## Zn$_{4}$MgO$_{5}$ in C2/m
r²SCAN+D4 results
remark: doubtful
hole mass (harmonic mean over directions): 0.887 m_e

## W2Mo2S7Se in P3m1, -1.5% biaxial strain in the (0001) plane, other dimensions held
PBE+D3(BJ) results
hole mass (harmonic mean over directions): 0.898 m_e
energy relative to the unstrained cell: 7.837 meV/atom
mean in-plane stress, positive in tension: -4.641 GPa

## PbHgSe2 in P3m1
DFT (r2SCAN) results
hole mass (harmonic mean over directions): 0.580 m_e

## Cd$_{5}$MgS$_{6}$ in P31m, +2% uniaxial strain parallel to [0001]
GLLB-SC results
hole mass (harmonic mean over directions): 0.550 m_e

## ZnCd$_{3}$S$_{3}$Se in Pm, +2.25% [010] uniaxial strain, lateral dimensions fixed
DFT (PBEsol) results
hole mass (harmonic mean over directions): 0.319 m_e
energy relative to the unstrained cell: 2.798 meV/atom
uniaxial stress, positive in tension: 1.911 GPa

## In2AlGaO6 in No. 8, +1.5% (001) biaxial strain, out-of-plane dimension fixed
DFT (PBEsol) results
remark: doubtful
hole mass (harmonic mean over directions): 5.774 m_e

## NaMgHBr2 in Pmmm
PW91 results
hole mass (harmonic mean over directions): 1.207 m_e

## sinoite (Si$_{2}$N$_{2}$O), ε$_{biax}$ = +1% in the (100) plane
DFT (r2SCAN) results
hole mass (harmonic mean over directions): 2.356 m_e

## W$_{2}$S$_{3}$Te in Imm2, +1% [100] uniaxial strain, lateral dimensions fixed
PBE+D3(BJ) results
hole mass (harmonic mean over directions): 2.098 m_e
energy relative to the unstrained cell: 1.187 meV/atom
uniaxial stress, positive in tension: 2.073 GPa

## Zn$_{3}$Mg$_{2}$O$_{5}$ in R3m
DFT (PBE) results
hole mass (harmonic mean over directions): 0.740 m_e

## O3-NiO$_{2}$, +2.4% biaxial strain in (0001), no Poisson relaxation
DFT (LDA) results
hole mass (harmonic mean over directions): 3.512 m_e
energy relative to the unstrained cell: 15.35 meV/atom
mean in-plane stress, positive in tension: 9.665 GPa

## Al$_{3}$InAs$_{4}$ in R3m, ε$_{biax}$ = +1.6% in the (0001) plane
optB88-vdW results
hole mass (harmonic mean over directions): 0.161 m_e

## GaTe, nanosheet
DFT (r2SCAN) results
hole mass (harmonic mean over directions): 1.729 m_e
mean in-plane Young's modulus of the sheet: 64.10 N/m

## NaY2FeO6 in R-3, +1.5% uniaxial strain along [0001]
DFT (r2SCAN) results
hole mass (harmonic mean over directions): 3.620 m_e
largest spin moment on one atom: 2.606 μB
energy relative to the unstrained cell: 1.133 meV/atom
uniaxial stress, positive in tension: 2.349 GPa

## c-HfO$_{2}$
rSCAN results
hole mass (harmonic mean over directions): 0.708 m_e

## AlSr$_{2}$SbO$_{6}$ in Fm-3m
PW91 results
remark: doubtful
hole mass (harmonic mean over directions): 0.968 m_e

## SnBaP$_{2}$O$_{8}$ in C2/m, +0.8% uniaxial strain parallel to [001]
r²SCAN+D3(BJ)-ATM results
remark: doubtful
hole mass (harmonic mean over directions): 2.336 m_e

## Al$_{7}$P$_{2}$As$_{5}$ in R3m, ε$_{biax}$ = -1% in the (0001) plane
DFT (LDA) results
hole mass (harmonic mean over directions): 0.267 m_e

## rutile-type ZrO$_{2}$
DFT (PBEsol) results
hole mass (harmonic mean over directions): 1.943 m_e

## B$_{2}$NP in P-6m2, under an applied pressure of 6 GPa
rev-vdW-DF2 results
hole mass (harmonic mean over directions): 0.093 m_e

## SnZnO$_{2}$ in P4mm
LDA (VWN) results
remark: doubtful
hole mass (harmonic mean over directions): 1.047 m_e

## TiSiO$_{4}$ in C2, ε$_{biax}$ = +0.5% in the (100) plane
DFT (PBE) results
hole mass (harmonic mean over directions): 1.633 m_e

## Ga4TeSe3 in P3m1
DFT (PBE) results
hole mass (harmonic mean over directions): 0.146 m_e

## Al$_{5}$B$_{2}$P$_{7}$ in R3m
DFT (r2SCAN) results
hole mass (harmonic mean over directions): 0.357 m_e

## BeS$_{2}$ in Cccm, ε$_{biax}$ = +1.5% in the (001) plane
SCAN results
hole mass (harmonic mean over directions): 0.301 m_e
energy relative to the unstrained cell: 3.411 meV/atom
mean in-plane stress, positive in tension: 1.742 GPa

## ZnCdS$_{2}$ in P3m1, +4.5% biaxial strain in (11-20), no Poisson relaxation
DFT (PBEsol) results
hole mass (harmonic mean over directions): 0.389 m_e
energy relative to the unstrained cell: 38.15 meV/atom
mean in-plane stress, positive in tension: 5.878 GPa

## CuP$_{2}$ in P2$_{1}$/c, +1.6% uniaxial strain parallel to [010]
DFT (PBEsol) results
remark: doubtful
hole mass (harmonic mean over directions): 0.412 m_e

## Pb2BiNbO6 in I4/m
mBJ results
hole mass (harmonic mean over directions): 0.454 m_e

## HgZnCd$_{2}$Mg$_{2}$Te$_{6}$ in P1
PBE+D3 results
hole mass (harmonic mean over directions): 0.209 m_e

## rhombohedral CsGeBr$_{3}$
DFT (PBEsol) results
hole mass (harmonic mean over directions): 0.051 m_e

## minium (Pb$_{3}$O$_{4}$), +1% uniaxial strain parallel to [100]
DFT (PBEsol) results
hole mass (harmonic mean over directions): 1.082 m_e
energy relative to the unstrained cell: 0.001 meV/atom
uniaxial stress, positive in tension: 0.005 GPa

## Hf$_{2}$CaSrO$_{6}$ in I-42m, ε$_{biax}$ = -3.6% in the (001) plane
DFT (r2SCAN) results
remark: doubtful
hole mass (harmonic mean over directions): 0.849 m_e